Simulation summary

According to PBEsol, triclinic Ga3ScLa4O12 (P-1) has a heat of formation of -3.0 eV atom⁻¹. According to r2SCAN, rhombohedral CuSiO3 (R3c) has a net magnetization of 0.2 μB/atom. According to PBEsol, tetragonal In3Ru (P4_2/mnm) (+1.5% biaxial strain in the (110) plane) has an atomic volume of 22 Å^3/atom. According to WC, tetragonal Ga3Zn (P4/mmm) (+1.5% uniaxial strain along [110]) has a calculated band gap Eg of 0.0 eV. At the PET-OMat-S+D3(BJ) (machine-learned potential) level, ZnO2 (Pa-3) (+3% uniaxial strain along [110]) shows an atomic volume of 10 Å^3/atom. According to rMS-RPBEl, monoclinic CuSb (P2_1/m) has a calculated band gap Eg of 0.0 eV. According to vdW-DF2, tetragonal MoZnO4 (I4_1/a) (remark: doubtful: it includes the strain energy of another functional's geometry) has a heat of formation of -2.1 eV atom⁻¹. As measured, MoZnO4 (P-1) has a formation enthalpy of -1139.7 kJ/mol. At the PBEsol level, monoclinic NbTaTi10 (C2/m) (+1.2% biaxial strain in the (001) plane) shows a calculated band gap Eg of 0.0 eV. At the PET-OMAD-S+D3(BJ) (machine-learned potential) level, tetragonal ZnBa2F6 (I4/mmm) (-3% biaxial strain in the (110) plane) shows an energy relative to the unstrained structure of 7.688 meV atom⁻¹ and an average in-plane stress (tensile positive) of -2.871 GPa. At the SevenNet-l3i5 (machine-learned potential) level, monoclinic Cu5Si (C2/m) shows a heat of formation of 0.0 eV atom⁻¹. According to r2SCAN, tetragonal NbO (P4/nmm) has a near-Fermi-level density of states (DOS, window half-width ≈ 0.2 eV) of 0.706 states/eV per atom and an average electron speed at the Fermi level of 3.362 10⁵ m/s. At the rev-vdW-DF2 level, ZnSiN2 (P-6m2) (remark: without LO-TO splitting) shows a highest phonon wavenumber at q = 0 (without LO–TO splitting) of 711 cm⁻¹. According to r2SCAN, monoclinic Cu2KRb3As2 (Pm) (remark: doubtful) has a hole conductivity effective mass (directional harmonic mean) of 2.148 m_e. According to r2SCAN, CaGeTe2O8 (R-3m) has an atomic volume of 14 Å^3/atom. At the HSE06 level, rhombohedral TaB3 (R-3m) shows a calculated band gap Eg of 0.0 eV. At the LDA (VWN) level, cubic Hf4BC3 (Pm-3m) (+2.4% uniaxial strain along [111], other dimensions held) shows a near-Fermi-level density of states (DOS, window half-width ≈ 0.2 eV) of 0.273 states/eV per atom. According to OFR2, cubic Co2La (Fd-3m) (spins ferromagnetic) (remark: doubtful) has a net magnetization of 0.4 μB/atom. At the Stillinger-Weber (force field) level, trigonal Hg2Zn2SSe3 (P3m1) (+1.6% biaxial strain in the (0001) plane) shows an energy relative to the unstrained structure of 4.503 meV atom⁻¹ and an average in-plane stress (tensile positive) of 1.831 GPa. At the MACE-MPA-0 (machine-learned potential) level, monoclinic W4MgCa3O16 (C2) shows a Voigt–Reuss–Hill shear modulus of 41.42 GPa, a Hill-averaged Young's modulus of 108.4 GPa, a Poisson's ratio (Hill) of 0.308, a longitudinal sound speed in the polycrystalline material of 4.995 km/s, a vt (polycrystal) of 2.629 km/s and a Debye temperature from elastic constants of 371.1 K. According to r2SCAN, Y8Pd (P-62m) (-1.6% biaxial strain in the (0001) plane) has a lattice strain perpendicular to the (0001) planes of 1.273 %. According to r2SCAN+D3(BJ), trigonal MoW2Se4Te2 (P3m1) has a calculated band gap Eg of 0.9 eV. At the PBEsol level, Mg2PbZnTe4 (Pm) (+0.5% uniaxial strain along [100]) shows a calculated band gap Eg of 0.7 eV. According to WC, hexagonal SiGe (P-6m2) has a Debye temperature from elastic constants of 438.6 K. According to LDA, a sheet of Al2Si2P3Br3 (remark: doubtful) has an electron affinity of 3.9 eV.